Q: What does r²SCAN give for scandium on the barium site in rhombohedral barium lanthanum ruthenium oxide (Ba2LaRuO6) (#148) (1 in 6) (remark: not the ground state; doubtful: a label or description may not fit the structure that was computed)?
A: The mean distance between the dopant and its 9 nearest neighbours is 2.554 angstrom.

Q: What does PBEsol give for the (100) face of orthorhombic Ti2Cu3Al intermetallic (#65) (8.3 Å film)?
A: The average nearest-neighbour interatomic distance is 2.540 angstrom, the slab thickness between the outermost nuclei is 6.555 angstrom and the shortest nearest-neighbor distance is 2.492 angstrom.

Q: What does PBEsol+DMFT give for rhodium on the cobalt site (12-fold site) in tetragonal chromium cobalt arsenide (CrCo5As) (#123) (1 in 20)?
A: The max. long-lived d moment (PM state) is 0.543 μ_B and the maximum equal-time d-shell moment is 2.156 μ_B.

Q: What does r²SCAN give for a neutral phosphorus vacancy (site 1 of 2) in orthorhombic B4P3Sb (#38) (64-atom cell)?
A: The average outward relaxation of the first-neighbor shell around the defect is -0.693 angstrom and the displacement d_max of the most displaced host atom is 2.292 angstrom.

Task: estimate the TASK result for a (001)-oriented film of Au2SnBi intermetallic (about 8 Å thick ({10-10} on the underlying hexagonal axes), with In for the outermost Bi).
Answer: work function Φ 3.84 eV

Task: estimate the evGW0@r2SCAN result for orthorhombic K3RbGe2I8 (#38).
Answer: computed bandgap 1.31 eV

Q: What does B1WC give for reidite (ZrSiO4) (#88)?
A: The computed largest energy gap near the Fermi level is 5.830 eV and the computed energy of the lowest unoccupied state relative to the highest occupied state is 5.830 eV.
In the lab, ZrSiO4 (phase not stated) shows a band gap of 6.5 eV.

Q: What does r²SCAN give for Pb substituting for Si (next to 4 Mn and 1 Si) in MnFeSi4 (P4/mmm) (1 in 36)?
A: The substitution energy E_sub is 2.84 eV.

Task: estimate the r²SCAN result for tetragonal MnFeGa intermetallic (#107) (remark: doubtful: it relaxed to a cell whose proportions differ from the given one's by over 8%).
Answer: ΔHf -0.07 eV/atom

Q: What does r²SCAN give for a neutral platinum vacancy (site 1 of 5) in tetragonal ScPt12Sn3 intermetallic (#123) (32-atom cell, from the pure elements)?
A: The defect formation energy is 2.18 eV.

Task: estimate the r2SCAN+SOC result for strontium on the molybdenum site (site 1 of 2) in hexagonal molybdenum nitride (MoN) (#194) (1 in 16).
Answer: electronic density of states near the Fermi level (within about 0.4 eV) 0.373 states/eV per atom

Q: What does r²SCAN give for cadmium on the tungsten site in triclinic CuWO4 (#2) (1 in 4) (remark: not the ground state)?
A: The total magnetization of the cell is 2.001 μ_B and the highest spin magnetic moment among all atomic sites is 0.980 μ_B.

Task: estimate the HSE06 result for triclinic ordered InP0.75Sb0.25 (#1).
Answer: computed largest energy gap near the Fermi level 0.482 eV and computed energy of the lowest unoccupied state relative to the highest occupied state 0.482 eV

Task: estimate the optB86b-vdW result for monoclinic calcium indium tin telluride (CaIn2SnTe4) (#10).
Answer: electronic density of states near the Fermi level (within about 0.4 eV) 0.455 states/eV per atom

Task: estimate the HSE06 result for the monoclinic In2Al3PAs4(010) surface (#8) (4.1 Å film).
Answer: average nearest-neighbour interatomic distance 2.405 angstrom, slab thickness between the outermost nuclei 3.059 angstrom and shortest nearest-neighbor distance 2.287 angstrom

Q: What does rVV10 give for a two-dimensional structure of monoclinic zirconium tin selenide (ZrSn3Se8) (#10) (1 layer)?
A: The cleaving energy is 0.38 J/m^2.

Q: What does PET-OMat-S (machine-learned potential) give for Pt4Cu (R-3m)?
A: The Voigt–Reuss–Hill shear modulus is 57.03 GPa, the aggregate Young's modulus Y (VRH) is 157.4 GPa, the elastic stiffness coefficient c11 is 334.7 GPa, the elastic stiffness coefficient c12 is 171.3 GPa, the elastic stiffness coefficient c13 is 162.9 GPa and the elastic stiffness coefficient c33 is 300.6 GPa.

Q: What does HSE06 give for the monoclinic ordered AlP0.4As0.6(100) surface (#5) (4.4 Å film)?
A: The electron affinity (EA) is 4.57 eV.

Task: estimate the MACE-MPA-0 (machine-learned potential) result for SrAgZnSi2 (I-4m2).
Answer: Voigt–Reuss–Hill shear modulus 37.07 GPa, aggregate Young's modulus Y (VRH) 92.80 GPa, elastic stiffness coefficient c11 114.9 GPa, elastic stiffness coefficient c12 19.89 GPa, elastic stiffness coefficient c13 45.72 GPa and elastic stiffness coefficient c33 110.7 GPa

Task: estimate the HSE06 result for a neutral copper vacancy in tetragonal PtPd4Cu4 intermetallic (#139) (27-atom cell).
Answer: electronic density of states near the Fermi level (within about 0.4 eV) 0.487 states/eV per atom

Q: What does r²SCAN give for a neutral Ir-on-Ga antisite in Ir7Ga (Fm-3m) (32-atom cell, Ga-rich)?
A: The defect formation energy is 0.71 eV.

Q: What does PBEsol give for barium on the titanium site in Ti2InN MAX phase (1 in 16)?
A: The lattice constant a is 3.111 angstrom, the unit-cell edge length c is 14.23 angstrom, the mean distance between the dopant and its 3 nearest neighbours is 2.551 angstrom and the relative change in volume per atom is 6.418 %.

Task: estimate the WC result for platinum on the iridium site in tetragonal IrNi2 intermetallic (#139) (20% Pt).
Answer: electronic density of states near the Fermi level (within about 0.4 eV) 1.734 states/eV per atom

Q: What does PBEsol give for the (0001) surface of CoTiO3 (R-3) (18.4 Å film)?
A: The work function Φ is 4.81 eV.

Q: What does PBEsol give for gold on the iridium site (next to 3 Co and 9 Ir) in monoclinic Ir3Co intermetallic (#12) (1 in 27)?
A: The substitution energy E_sub is 1.08 eV.

Q: What does PBEsol give for a (110) film of Zr5NO2 (about 10 Å thick (on the ordered crystal's own axes), with C for the outermost O)?
A: The electronic density of states near the Fermi level (within about 0.2 eV) is 0.614 states/eV per atom.

Task: estimate the HSE06 result for the (101) face of tetragonal strontium yttrium copper oxide (Sr2YCu3O6) (#123) (3.6 Å film).
Answer: work function Φ 4.59 eV

Q: What does SevenNet-0 (machine-learned potential) give for monoclinic Cs2OsO2F4 (#12)?
A: The lowest ω_opt(Γ) (< 0 if imaginary) is 41.20 cm^-1.

Task: estimate the HSE06 result for the (010) face of monoclinic magnesium lanthanum platinum oxide (MgLa2PtO6) (#14) (8.5 Å film).
Answer: average nearest-neighbour interatomic distance 2.052 angstrom, slab thickness between the outermost nuclei 7.582 angstrom and shortest nearest-neighbor distance 1.913 angstrom

Q: What does TM give for molybdenum on the tellurium site (4-fold site) in tetragonal gallium telluride (Ga2Te5) (#87) (1 in 20)?
A: The total magnetization of the cell is 4 μ_B and the highest spin magnetic moment among all atomic sites is 3.107 μ_B.

Q: What does HSE06 give for the (100) face of orthorhombic VMo intermetallic (#59) (9.2 Å film) (remark: doubtful: it includes the strain energy of another functional's geometry)?
A: The specific surface energy is 3.31 J/m^2.

Task: estimate the PBEsol result for cubic ZrAgZn2 intermetallic (#225).
Answer: lowest ω_opt(Γ) (< 0 if imaginary) 128.1 cm^-1